Relaxed structures from a DFT study of Cu on Si's site at the Si core of the basal 90° Shockley partial in SiC (P63mc)

They can include metastable forms and reference structures, such as a clean host or a free molecule. Learned potentials proposed many of the starting structures, and made any amorphous part.

The defect in the dipole's cell (C448CuSi447, charge -1, net moment 2 μB), relaxed in r2SCAN:
896
Lattice="19.5304 -20.1947 -1.4829 17.7455 20.1947 1.5496 0 0 12.3107" pbc="T T T"
C 7.012 -2.977 -0.087
Si 5.333 -2.254 -0.108
C 19.103 -17.967 -0.039
Si 20.901 -17.344 -0.039
C 15.689 -15.424 -0.016
C 20.983 -15.449 -0.013
Si 17.462 -14.801 -0.011
Si 22.776 -14.826 -0.006
C 17.499 -12.907 0.012
C 22.814 -12.92 0.022
Si 15.735 -12.276 0.014
Si 21.041 -12.286 0.02
Si 26.389 -12.313 0.046
C 10.429 -10.415 0.024
C 15.737 -10.397 0.033
C 21.052 -10.391 0.04
Si 13.963 -9.779 0.033
Si 19.272 -9.76 0.041
Si 24.619 -9.747 0.049
C 8.648 -7.95 0.003
Si 10.418 -7.357 0.037
C 31.812 -5.316 0.025
Si 6.933 -4.853 -0.036
Si 28.18 -4.575 0.036
C 33.736 -2.811 -0.012
C 28.169 -2.602 0.001
Si 31.969 -2.15 -0.026
C 26.399 -10.395 0.052
C 13.942 -7.9 0.051
C 19.25 -7.864 0.061
C 24.616 -7.83 0.065
C 29.972 -7.824 0.051
Si 15.695 -7.259 0.061
Si 21.022 -7.231 0.067
Si 26.4 -7.177 0.067
C 10.413 -5.507 0.061
C 15.645 -5.376 0.086
C 20.968 -5.34 0.089
C 26.384 -5.256 0.081
Si 12.138 -4.819 0.085
Si 17.392 -4.728 0.092
Si 22.737 -4.694 0.097
C 12.085 -2.934 0.133
C 17.277 -2.837 0.117
C 22.62 -2.801 0.127
Si 15.481 -2.22 0.127
Si 20.792 -2.188 0.122
Si 26.225 -2.076 0.134
C 20.576 -0.307 0.142
Si 18.769 0.321 0.132
Si 10.32 -2.407 0.156
C 15.255 -0.336 0.155
Si 13.427 0.278 0.2
Si 24.046 0.369 0.199
C 25.841 -0.222 0.303
C 9.898 -0.573 0.451
C 8.31 -0.557 1.099
C 29.621 -0.195 1.302
C 4.437 -2.871 1.443
Si 7.89 -2.391 1.44
Si 2.713 -2.21 1.443
C 2.932 -0.313 1.406
Si 4.76 0.294 1.361
Si 31.411 0.386 1.423
C 4.938 2.187 1.426
Si 6.778 2.769 1.436
Si 18.245 -17.332 1.503
C 23.657 -15.469 1.529
C 18.328 -15.44 1.525
Si 14.832 -14.776 1.527
Si 20.11 -14.811 1.53
C 14.857 -12.894 1.549
Si 7.765 -7.35 1.536
C 7.78 -5.492 1.518
C 30.999 -2.759 1.527
Si 34.671 -2.185 1.52
Si 29.21 -2.051 1.499
C 34.879 -0.29 1.485
Si 36.684 0.335 1.496
C 31.586 2.275 1.497
Si 33.36 2.882 1.509
Si 28.165 3.021 1.526
C 6.82 4.678 1.493
C 28.178 4.868 1.542
Si 29.947 5.451 1.539
Si 10.429 10.439 1.544
C 15.8 12.31 1.528
C 21.1 12.285 1.526
Si 17.588 12.929 1.522
Si 22.87 12.886 1.53
Si 12.243 12.975 1.527
C 17.644 14.826 1.5
C 22.909 14.766 1.506
Si 14.101 15.485 1.499
Si 19.437 15.451 1.492
C 19.555 17.352 1.462
Si 17.812 17.996 1.464
C 20.151 -12.912 1.554
C 25.488 -12.944 1.577
Si 13.09 -12.272 1.551
Si 18.382 -12.283 1.555
Si 23.713 -12.294 1.567
C 13.089 -10.406 1.568
C 18.388 -10.394 1.575
C 23.725 -10.389 1.584
Si 11.312 -9.806 1.566
Si 16.613 -9.765 1.576
Si 21.942 -9.754 1.583
Si 27.292 -9.746 1.595
C 11.303 -7.944 1.576
C 16.588 -7.876 1.597
C 21.928 -7.851 1.603
C 27.296 -7.818 1.602
Si 13.053 -7.298 1.592
Si 18.351 -7.243 1.603
Si 23.707 -7.21 1.608
Si 29.081 -7.17 1.589
C 13.02 -5.424 1.619
C 18.295 -5.356 1.627
C 23.665 -5.311 1.629
C 29.093 -5.235 1.576
Si 9.541 -4.917 1.601
Si 14.752 -4.753 1.63
Si 20.053 -4.715 1.633
Si 30.926 -4.66 1.562
Si 25.446 -4.646 1.632
C 10.51 2.086 1.649
C 26.43 2.388 1.64
Si 12.304 2.77 1.649
Si 17.701 2.836 1.643
Si 22.986 2.877 1.649
C 12.236 4.672 1.606
C 17.614 4.723 1.616
C 22.921 4.758 1.615
Si 8.627 5.288 1.561
Si 14.021 5.332 1.606
Si 19.38 5.364 1.614
Si 24.661 5.432 1.599
C 8.636 7.221 1.556
C 13.989 7.239 1.582
C 19.338 7.254 1.593
C 24.642 7.301 1.58
C 29.954 7.32 1.559
Si 12.204 7.865 1.571
Si 17.559 7.879 1.583
Si 22.865 7.896 1.583
Si 28.177 7.922 1.563
C 12.203 9.779 1.551
C 17.548 9.77 1.56
C 22.858 9.767 1.565
Si 15.777 10.406 1.551
Si 21.087 10.396 1.557
Si 26.395 10.381 1.566
C 9.559 -3.086 1.665
C 14.652 -2.86 1.663
C 19.934 -2.823 1.658
C 25.351 -2.747 1.67
Si 12.868 -2.26 1.682
Si 18.125 -2.203 1.658
Si 23.486 -2.158 1.671
C 17.919 -0.319 1.673
C 23.219 -0.282 1.724
Si 16.106 0.308 1.685
Si 21.418 0.336 1.685
C 15.937 2.2 1.653
C 21.25 2.224 1.651
C 12.578 -0.378 1.765
Si 10.705 0.186 1.892
Si 26.623 0.544 1.885
Si 7.493 0.208 2.745
Si 28.832 0.548 2.806
C 5.621 -0.356 2.871
C 19.103 -17.967 3.04
Si 20.901 -17.344 3.039
Si 6.934 -4.851 3.043
C 7.013 -2.975 2.991
Si 5.334 -2.251 2.97
C 32.237 -0.262 2.975
Si 2.074 0.323 2.954
Si 34.036 0.349 3.019
C 7.685 2.107 2.966
C 2.241 2.216 2.978
C 34.205 2.24 3.046
C 29.009 2.394 3.042
Si 4.056 2.828 2.974
Si 30.767 2.944 3.043
Si 5.93 5.334 3.033
C 14.975 14.842 3.041
C 20.288 14.814 3.035
Si 22.07 15.423 3.036
Si 16.78 15.466 3.035
C 16.895 17.366 3.008
C 15.689 -15.424 3.062
C 20.983 -15.449 3.065
Si 17.462 -14.801 3.067
Si 22.776 -14.826 3.072
C 17.499 -12.907 3.09
C 22.814 -12.92 3.099
Si 15.735 -12.276 3.091
Si 21.041 -12.286 3.098
Si 26.389 -12.313 3.123
C 10.431 -10.415 3.1
C 15.736 -10.397 3.111
C 21.052 -10.391 3.118
C 26.399 -10.395 3.13
Si 13.962 -9.779 3.111
Si 19.272 -9.76 3.118
Si 24.619 -9.747 3.127
C 8.65 -7.949 3.08
C 13.941 -7.9 3.129
C 19.25 -7.864 3.139
C 24.616 -7.83 3.143
C 29.973 -7.824 3.129
Si 10.419 -7.357 3.114
Si 15.695 -7.259 3.139
Si 21.022 -7.231 3.145
Si 26.4 -7.177 3.144
C 10.414 -5.507 3.138
C 31.813 -5.316 3.103
Si 28.18 -4.575 3.114
C 33.736 -2.81 3.066
C 28.169 -2.602 3.079
Si 31.969 -2.15 3.052
Si 9.544 2.693 3.139
C 9.527 4.628 3.119
C 25.545 4.831 3.139
C 30.812 4.817 3.072
Si 11.321 5.297 3.135
Si 16.711 5.354 3.149
Si 27.298 5.467 3.092
C 11.309 7.221 3.112
C 16.669 7.251 3.125
C 21.995 7.267 3.127
C 27.294 7.327 3.101
Si 9.531 7.866 3.095
Si 14.886 7.873 3.117
Si 20.218 7.888 3.127
Si 25.516 7.915 3.116
C 9.536 9.79 3.084
C 14.877 9.773 3.093
C 20.209 9.77 3.093
C 25.512 9.775 3.106
Si 13.105 10.417 3.087
Si 18.441 10.403 3.094
Si 23.734 10.387 3.102
C 13.126 12.329 3.068
C 18.457 12.302 3.065
C 23.74 12.262 3.075
Si 14.922 12.944 3.063
Si 20.236 12.92 3.061
C 15.645 -5.376 3.164
C 20.968 -5.34 3.167
C 26.384 -5.256 3.159
Si 12.139 -4.819 3.162
Si 17.392 -4.728 3.17
Si 22.737 -4.694 3.174
C 12.085 -2.934 3.211
C 17.277 -2.837 3.195
C 22.62 -2.801 3.205
Si 10.322 -2.407 3.233
Si 15.481 -2.219 3.204
Si 20.792 -2.188 3.2
Si 26.225 -2.075 3.211
C 15.255 -0.335 3.232
C 20.576 -0.307 3.22
Si 18.769 0.322 3.21
C 13.245 2.17 3.201
C 18.605 2.212 3.187
C 23.867 2.258 3.194
Si 15.02 2.818 3.186
Si 20.357 2.85 3.184
Si 25.569 2.971 3.177
C 14.935 4.709 3.151
C 20.276 4.733 3.156
Si 22.029 5.384 3.15
Si 13.427 0.279 3.277
Si 24.046 0.369 3.276
C 25.841 -0.222 3.38
C 9.899 -0.572 3.528
C 8.312 -0.555 4.176
C 29.621 -0.195 4.38
Si 4.76 0.294 4.439
C 4.439 -2.866 4.519
Si 7.892 -2.388 4.517
Si 2.713 -2.211 4.521
C 2.931 -0.313 4.484
Si 31.411 0.386 4.501
C 4.938 2.187 4.504
Si 6.778 2.769 4.514
C 19.553 17.363 4.535
Si 17.811 18 4.541
C 18.005 19.897 4.517
Si 18.245 -17.332 4.581
C 23.657 -15.469 4.607
C 18.328 -15.44 4.603
Si 14.832 -14.776 4.604
Si 20.11 -14.811 4.607
C 14.856 -12.894 4.626
C 20.151 -12.912 4.632
Si 13.089 -12.272 4.629
Si 18.382 -12.283 4.633
Si 23.712 -12.294 4.644
C 13.088 -10.406 4.646
Si 11.311 -9.806 4.644
Si 7.763 -7.349 4.613
C 7.783 -5.49 4.595
Si 30.926 -4.66 4.639
C 30.999 -2.758 4.605
Si 34.672 -2.186 4.599
Si 29.21 -2.051 4.577
C 34.88 -0.29 4.563
Si 36.684 0.335 4.574
C 31.586 2.275 4.574
Si 33.36 2.882 4.587
Si 28.165 3.021 4.603
C 6.82 4.678 4.571
C 28.178 4.868 4.619
Si 8.627 5.288 4.639
Si 29.947 5.451 4.616
C 8.636 7.221 4.633
C 29.954 7.32 4.636
Si 12.206 7.865 4.649
Si 28.177 7.923 4.641
C 12.205 9.779 4.629
C 17.541 9.773 4.632
C 22.856 9.771 4.64
Si 10.431 10.439 4.622
Si 15.775 10.408 4.628
Si 21.086 10.408 4.64
Si 26.396 10.382 4.643
C 15.798 12.312 4.604
C 21.1 12.294 4.599
Si 17.588 12.933 4.603
Si 22.869 12.889 4.611
Si 12.244 12.975 4.605
C 17.643 14.83 4.575
C 22.909 14.77 4.584
Si 14.102 15.485 4.578
Si 19.434 15.465 4.566
C 25.488 -12.944 4.654
C 18.388 -10.394 4.653
C 23.725 -10.389 4.661
Si 16.613 -9.765 4.654
Si 21.942 -9.754 4.661
Si 27.292 -9.746 4.672
C 11.302 -7.944 4.654
C 16.588 -7.876 4.674
C 21.928 -7.851 4.68
C 27.296 -7.818 4.679
Si 13.052 -7.298 4.67
Si 18.351 -7.243 4.681
Si 23.707 -7.21 4.685
Si 29.081 -7.17 4.667
C 13.02 -5.424 4.697
C 18.295 -5.356 4.704
C 23.665 -5.311 4.706
C 29.093 -5.235 4.654
Si 9.542 -4.917 4.678
Si 14.752 -4.753 4.708
Si 20.053 -4.715 4.71
Si 25.446 -4.646 4.709
C 9.56 -3.085 4.743
C 14.652 -2.86 4.741
C 19.934 -2.823 4.735
C 25.351 -2.747 4.747
Si 18.125 -2.202 4.735
Si 23.486 -2.157 4.748
C 17.92 -0.319 4.75
C 10.51 2.086 4.726
C 15.937 2.2 4.73
C 21.249 2.226 4.728
C 26.431 2.387 4.717
Si 12.304 2.77 4.726
Si 17.701 2.837 4.721
Si 22.986 2.877 4.727
C 12.237 4.673 4.683
C 17.614 4.722 4.693
C 22.92 4.758 4.692
Si 14.022 5.332 4.684
Si 19.379 5.365 4.69
Si 24.661 5.433 4.677
C 13.991 7.24 4.659
C 19.338 7.25 4.665
C 24.641 7.301 4.658
Si 17.562 7.883 4.661
Si 22.863 7.901 4.666
Si 12.868 -2.26 4.76
C 12.578 -0.377 4.843
C 23.219 -0.281 4.801
Si 16.106 0.308 4.762
Si 21.418 0.337 4.763
Si 10.705 0.186 4.969
Si 26.623 0.543 4.962
Si 7.493 0.208 5.824
C 5.621 -0.355 5.949
Si 28.832 0.548 5.884
Si 5.335 -2.252 6.048
Si 2.074 0.322 6.032
C 7.685 2.108 6.044
C 19.103 -17.968 6.117
Si 20.901 -17.344 6.117
C 15.689 -15.424 6.139
C 20.983 -15.449 6.142
Si 17.462 -14.801 6.145
Si 22.776 -14.826 6.15
Si 6.939 -4.843 6.119
C 7.018 -2.968 6.068
C 33.737 -2.811 6.144
Si 31.969 -2.15 6.13
C 32.237 -0.262 6.053
Si 34.036 0.349 6.097
C 2.241 2.216 6.056
C 34.205 2.24 6.123
C 29.008 2.394 6.12
Si 4.056 2.827 6.051
Si 30.766 2.944 6.121
C 30.812 4.816 6.149
Si 5.93 5.334 6.111
C 20.161 9.739 6.089
C 13.127 12.329 6.146
C 18.458 12.308 6.14
C 23.743 12.266 6.15
Si 14.924 12.944 6.142
Si 20.244 12.938 6.139
C 14.977 14.842 6.12
C 20.281 14.837 6.098
Si 22.069 15.428 6.115
Si 16.783 15.465 6.114
C 16.897 17.366 6.087
C 17.499 -12.907 6.167
C 22.814 -12.92 6.177
Si 15.735 -12.276 6.169
Si 21.041 -12.286 6.175
Si 26.389 -12.313 6.201
C 10.429 -10.415 6.179
C 15.736 -10.397 6.188
C 21.052 -10.391 6.195
C 26.399 -10.395 6.207
Si 13.961 -9.779 6.189
Si 19.272 -9.76 6.196
Si 24.62 -9.747 6.205
C 8.648 -7.95 6.159
C 13.941 -7.9 6.207
C 19.25 -7.864 6.216
C 24.616 -7.83 6.221
C 29.973 -7.824 6.207
Si 10.417 -7.357 6.192
Si 15.695 -7.259 6.216
Si 21.022 -7.231 6.222
Si 26.4 -7.177 6.222
C 10.413 -5.507 6.216
C 15.645 -5.376 6.242
C 20.968 -5.34 6.245
C 26.384 -5.256 6.237
C 31.813 -5.316 6.181
Si 12.138 -4.819 6.24
Si 17.392 -4.728 6.247
Si 28.18 -4.575 6.191
C 28.169 -2.602 6.156
Si 9.545 2.693 6.217
C 9.528 4.628 6.196
C 14.935 4.709 6.229
C 20.275 4.732 6.234
C 25.545 4.827 6.214
Si 11.321 5.298 6.212
Si 16.711 5.354 6.227
Si 22.029 5.384 6.228
Si 27.297 5.467 6.169
C 11.31 7.221 6.189
C 16.671 7.251 6.202
C 21.995 7.263 6.205
C 27.294 7.327 6.178
Si 9.532 7.866 6.173
Si 14.888 7.874 6.195
Si 20.222 7.895 6.214
Si 25.514 7.916 6.195
C 9.536 9.79 6.161
C 14.881 9.773 6.172
C 25.516 9.775 6.179
Si 13.107 10.417 6.165
Si 18.445 10.413 6.174
Si 23.723 10.393 6.184
Si 22.737 -4.693 6.252
C 12.085 -2.934 6.289
C 17.277 -2.837 6.272
C 22.62 -2.801 6.282
Si 10.321 -2.407 6.311
Si 15.481 -2.219 6.282
Si 20.792 -2.188 6.277
Si 26.225 -2.075 6.289
C 15.255 -0.335 6.31
C 20.576 -0.307 6.297
Si 18.769 0.322 6.287
C 13.245 2.17 6.278
C 18.604 2.212 6.264
C 23.867 2.257 6.271
Si 15.02 2.818 6.264
Si 20.357 2.851 6.262
Si 25.569 2.969 6.254
Si 13.427 0.279 6.355
Si 24.046 0.369 6.353
C 25.841 -0.222 6.458
C 9.899 -0.572 6.607
C 8.311 -0.554 7.256
C 29.621 -0.195 7.458
Si 4.76 0.294 7.516
C 4.439 -2.869 7.599
Si 7.892 -2.388 7.596
Si 2.714 -2.212 7.601
C 2.932 -0.314 7.563
C 34.88 -0.29 7.641
Si 31.411 0.386 7.578
C 4.938 2.187 7.582
Si 6.778 2.769 7.592
C 6.82 4.678 7.649
C 21.109 12.41 7.646
Si 19.44 15.454 7.647
C 19.555 17.356 7.619
Si 17.813 17.996 7.621
C 18.006 19.895 7.595
Si 18.245 -17.332 7.659
C 23.657 -15.469 7.685
C 18.328 -15.44 7.68
Si 14.832 -14.776 7.682
Si 20.11 -14.811 7.685
C 14.856 -12.894 7.704
C 20.151 -12.912 7.709
C 25.488 -12.944 7.732
Si 13.089 -12.272 7.706
Si 18.382 -12.283 7.71
Si 23.712 -12.294 7.722
C 13.088 -10.406 7.723
C 18.388 -10.394 7.73
C 23.725 -10.389 7.739
Si 11.311 -9.806 7.721
Si 16.612 -9.765 7.731
Si 21.942 -9.754 7.739
Si 27.292 -9.746 7.75
C 11.302 -7.944 7.732
Si 7.759 -7.35 7.689
Si 13.052 -7.298 7.748
Si 29.081 -7.17 7.745
C 7.782 -5.491 7.673
C 29.093 -5.235 7.732
Si 30.926 -4.66 7.717
C 30.999 -2.759 7.683
Si 34.672 -2.186 7.677
Si 29.21 -2.051 7.655
Si 36.684 0.334 7.651
C 31.586 2.275 7.652
Si 33.36 2.882 7.665
Si 28.165 3.021 7.681
C 28.178 4.868 7.697
Si 8.627 5.288 7.717
Si 29.946 5.451 7.694
C 8.636 7.221 7.711
C 13.992 7.239 7.736
C 19.338 7.248 7.748
C 24.648 7.288 7.736
C 29.953 7.32 7.714
Si 12.206 7.865 7.726
Si 17.566 7.881 7.738
Si 22.86 7.895 7.745
Si 28.176 7.922 7.719
C 22.949 9.725 7.723
C 12.206 9.779 7.706
C 17.551 9.77 7.713
Si 10.431 10.439 7.699
Si 15.784 10.406 7.708
Si 26.391 10.381 7.721
C 15.802 12.31 7.683
Si 17.595 12.927 7.679
Si 22.859 12.899 7.676
Si 12.245 12.974 7.683
C 17.647 14.826 7.656
C 22.924 14.787 7.66
Si 14.102 15.484 7.655
C 16.588 -7.876 7.752
C 21.928 -7.851 7.758
C 27.296 -7.818 7.757
Si 18.351 -7.243 7.759
Si 23.707 -7.21 7.763
C 13.02 -5.425 7.775
C 18.295 -5.356 7.782
C 23.665 -5.311 7.784
Si 9.541 -4.917 7.756
Si 14.752 -4.753 7.785
Si 20.053 -4.715 7.788
Si 25.446 -4.646 7.787
C 9.559 -3.085 7.821
C 14.652 -2.861 7.818
C 19.934 -2.823 7.813
C 25.351 -2.747 7.825
Si 12.868 -2.26 7.838
Si 18.125 -2.203 7.813
Si 23.486 -2.157 7.826
C 17.919 -0.319 7.827
Si 16.106 0.308 7.84
Si 21.418 0.337 7.84
C 10.51 2.086 7.804
C 15.937 2.199 7.808
C 21.248 2.224 7.805
C 26.43 2.387 7.795
Si 12.304 2.77 7.804
Si 17.701 2.836 7.799
Si 22.985 2.876 7.804
C 12.237 4.672 7.761
C 17.613 4.721 7.771
C 22.921 4.755 7.77
Si 14.022 5.332 7.761
Si 19.379 5.365 7.768
Si 24.663 5.427 7.754
Cu 21.059 10.434 7.763
C 12.578 -0.378 7.92
C 23.219 -0.282 7.878
Si 10.705 0.186 8.047
Si 26.623 0.543 8.04
Si 7.493 0.209 8.901
C 5.621 -0.356 9.027
Si 28.832 0.548 8.961
C 7.012 -2.977 9.146
Si 5.333 -2.253 9.125
C 32.237 -0.262 9.131
Si 2.074 0.322 9.11
C 7.685 2.107 9.122
C 2.241 2.216 9.134
Si 4.056 2.827 9.129
C 19.103 -17.968 9.195
Si 20.901 -17.344 9.194
C 15.689 -15.424 9.217
C 20.983 -15.449 9.22
Si 17.462 -14.801 9.222
Si 22.776 -14.826 9.227
C 17.499 -12.907 9.245
Si 15.735 -12.276 9.246
C 8.648 -7.95 9.236
Si 6.932 -4.854 9.196
C 33.736 -2.811 9.222
C 28.169 -2.602 9.234
Si 31.969 -2.15 9.208
Si 34.036 0.349 9.174
C 34.205 2.24 9.201
C 29.008 2.394 9.198
Si 30.766 2.944 9.199
C 30.812 4.816 9.227
Si 5.93 5.334 9.189
Si 27.298 5.467 9.247
C 9.536 9.789 9.239
C 14.881 9.772 9.249
Si 13.108 10.416 9.242
Si 18.459 10.387 9.249
C 13.127 12.329 9.224
C 18.463 12.292 9.22
C 23.737 12.264 9.227
Si 14.925 12.943 9.218
Si 20.247 12.91 9.193
C 14.977 14.841 9.197
C 20.288 14.819 9.198
Si 22.071 15.423 9.187
Si 16.783 15.463 9.191
C 16.896 17.365 9.165
C 22.814 -12.92 9.255
Si 21.041 -12.286 9.253
Si 26.389 -12.313 9.279
C 10.432 -10.415 9.259
C 15.736 -10.397 9.266
C 21.052 -10.391 9.273
C 26.399 -10.395 9.285
Si 13.962 -9.779 9.266
Si 19.272 -9.76 9.274
Si 24.619 -9.747 9.282
C 13.941 -7.9 9.284
C 19.25 -7.864 9.294
C 24.616 -7.83 9.298
C 29.973 -7.824 9.284
Si 10.417 -7.357 9.27
Si 15.695 -7.259 9.294
Si 21.022 -7.231 9.3
Si 26.4 -7.177 9.3
C 10.413 -5.507 9.294
C 15.645 -5.376 9.319
C 20.968 -5.34 9.322
C 26.384 -5.256 9.314
C 31.813 -5.316 9.258
Si 12.138 -4.819 9.318
Si 17.392 -4.728 9.325
Si 22.737 -4.693 9.329
Si 28.18 -4.575 9.269
C 18.604 2.21 9.342
C 23.866 2.256 9.349
Si 9.544 2.693 9.294
Si 15.019 2.818 9.341
Si 20.356 2.849 9.339
Si 25.569 2.969 9.333
C 9.528 4.628 9.274
C 14.935 4.708 9.307
C 20.273 4.729 9.313
C 25.546 4.827 9.295
Si 11.321 5.297 9.29
Si 16.711 5.352 9.304
Si 22.029 5.379 9.307
C 11.31 7.221 9.267
C 16.671 7.249 9.28
C 21.993 7.253 9.287
C 27.295 7.326 9.257
Si 9.532 7.866 9.25
Si 14.889 7.873 9.272
Si 20.212 7.873 9.296
Si 25.515 7.914 9.268
C 25.518 9.774 9.268
Si 23.727 10.389 9.254
C 12.085 -2.934 9.366
C 17.277 -2.837 9.35
C 22.62 -2.801 9.36
Si 10.321 -2.407 9.389
Si 15.481 -2.22 9.359
Si 20.792 -2.188 9.355
Si 26.225 -2.075 9.366
C 15.255 -0.336 9.387
C 20.576 -0.307 9.375
Si 13.427 0.278 9.432
Si 18.769 0.321 9.365
Si 24.046 0.368 9.431
C 13.244 2.17 9.356
C 20.158 9.685 9.355
C 25.841 -0.222 9.536
C 9.898 -0.573 9.685
C 8.31 -0.557 10.332
C 29.621 -0.195 10.535
C 2.932 -0.315 10.64
Si 4.76 0.294 10.594
Si 18.245 -17.332 10.736
C 4.438 -2.873 10.676
Si 7.89 -2.392 10.672
Si 2.714 -2.213 10.678
Si 29.209 -2.051 10.732
C 34.88 -0.29 10.718
Si 36.684 0.334 10.729
Si 31.411 0.386 10.656
C 4.938 2.186 10.66
C 31.586 2.275 10.73
Si 6.778 2.769 10.67
Si 33.36 2.882 10.742
C 6.82 4.678 10.726
C 17.645 14.824 10.733
C 22.908 14.764 10.738
Si 14.102 15.484 10.732
Si 19.438 15.453 10.726
C 19.554 17.355 10.699
Si 17.812 17.996 10.698
C 18.007 19.894 10.672
C 23.657 -15.469 10.762
C 18.328 -15.44 10.758
Si 14.832 -14.776 10.76
Si 20.11 -14.811 10.763
C 14.857 -12.894 10.782
C 20.151 -12.912 10.787
C 25.488 -12.944 10.81
Si 13.09 -12.272 10.784
Si 18.382 -12.283 10.788
Si 23.712 -12.294 10.8
C 13.089 -10.406 10.801
C 18.388 -10.394 10.808
C 23.725 -10.389 10.817
Si 11.312 -9.806 10.8
Si 16.613 -9.765 10.809
Si 21.942 -9.754 10.816
Si 27.292 -9.746 10.827
C 11.303 -7.944 10.809
C 16.588 -7.876 10.83
C 21.928 -7.851 10.836
C 27.296 -7.818 10.835
Si 7.763 -7.351 10.768
Si 13.052 -7.298 10.825
Si 18.351 -7.243 10.836
Si 23.707 -7.21 10.841
Si 29.081 -7.17 10.822
C 7.78 -5.493 10.751
C 29.093 -5.235 10.809
Si 9.541 -4.918 10.833
Si 30.926 -4.66 10.794
C 30.999 -2.758 10.76
Si 34.671 -2.186 10.754
Si 28.165 3.021 10.759
C 12.236 4.672 10.839
C 17.609 4.715 10.849
C 22.921 4.754 10.849
C 28.178 4.868 10.775
Si 8.627 5.288 10.794
Si 14.022 5.332 10.839
Si 24.661 5.431 10.831
Si 29.947 5.451 10.772
C 8.636 7.221 10.788
C 13.991 7.239 10.814
C 19.329 7.223 10.838
C 24.643 7.299 10.813
C 29.954 7.32 10.792
Si 12.206 7.865 10.804
Si 17.562 7.875 10.818
Si 22.864 7.894 10.813
Si 28.177 7.922 10.796
C 12.205 9.779 10.784
C 17.538 9.767 10.799
C 22.858 9.764 10.801
Si 10.431 10.439 10.777
Si 15.777 10.405 10.786
Si 21.08 10.379 10.781
Si 26.397 10.381 10.801
C 15.801 12.309 10.761
C 21.098 12.276 10.755
Si 17.593 12.924 10.751
Si 22.866 12.881 10.757
Si 12.244 12.974 10.76
C 13.02 -5.424 10.853
C 18.295 -5.356 10.86
C 23.665 -5.311 10.862
Si 14.752 -4.753 10.863
Si 20.053 -4.715 10.866
Si 25.446 -4.646 10.865
C 9.558 -3.086 10.899
C 14.652 -2.86 10.896
C 19.934 -2.823 10.891
C 25.351 -2.747 10.903
Si 12.868 -2.26 10.915
Si 18.125 -2.203 10.891
Si 23.486 -2.158 10.904
C 17.919 -0.319 10.905
Si 16.105 0.307 10.917
Si 21.418 0.336 10.918
C 10.51 2.086 10.882
C 15.935 2.197 10.886
C 21.249 2.224 10.883
C 26.43 2.387 10.874
Si 12.304 2.769 10.882
Si 17.698 2.832 10.876
Si 22.986 2.875 10.882
Si 19.375 5.352 10.853
C 12.578 -0.378 10.998
C 23.219 -0.282 10.956
Si 10.705 0.186 11.125
Si 26.623 0.543 11.118
Si 7.493 0.207 11.978
Si 28.832 0.548 12.039
C 5.621 -0.357 12.104
C 32.237 -0.262 12.208
Si 2.074 0.323 12.187
C 7.685 2.107 12.199
C 2.241 2.216 12.211
Si 4.056 2.828 12.207
C 16.895 17.364 12.242
Si 34.036 0.349 12.252
C 34.205 2.24 12.278
C 29.008 2.394 12.275
Si 30.767 2.944 12.277
C 30.812 4.817 12.305
Si 5.93 5.334 12.266
Si 27.298 5.467 12.325
C 11.31 7.221 12.345
C 27.294 7.327 12.334
Si 9.531 7.866 12.328
Si 25.516 7.914 12.346
C 9.536 9.79 12.316
C 14.876 9.772 12.329
C 20.207 9.763 12.347
C 25.512 9.774 12.341
Si 13.105 10.416 12.321
Si 18.44 10.398 12.325
Si 23.734 10.385 12.331
C 13.126 12.329 12.302
C 18.458 12.297 12.299
C 23.739 12.26 12.308
Si 14.924 12.943 12.295
Si 20.237 12.912 12.287
C 14.976 14.841 12.275
C 20.289 14.808 12.27
Si 22.07 15.42 12.267
Si 16.781 15.463 12.267
C 13.244 2.17 12.434
C 18.604 2.21 12.42
C 23.867 2.257 12.427
Si 9.544 2.693 12.372
Si 15.019 2.817 12.419
Si 20.357 2.847 12.419
Si 25.569 2.97 12.41
C 9.527 4.627 12.352
C 14.934 4.708 12.385
C 20.276 4.726 12.393
C 25.545 4.83 12.372
Si 11.321 5.297 12.367
Si 16.709 5.351 12.382
Si 22.029 5.38 12.382
C 16.667 7.248 12.36
C 21.994 7.264 12.36
Si 14.885 7.873 12.351
Si 20.215 7.88 12.356
C 18.007 19.894 13.75
